Simulation summary

SiH$_3$SiH$_2$ on Ru(0001) in the presence of preadsorbed acac (1.9 ligands/nm²), 1.59 nm² cell, acac: acetylacetonate / rev-vdW-DF2 (remark: this method missed its lab check on clean surfaces; an adsorbate has partly split; an adsorbed state may be short-lived) / E$_{form}$ using SiH$_4$ gas and H$_2$ gas as references: -4.06 eV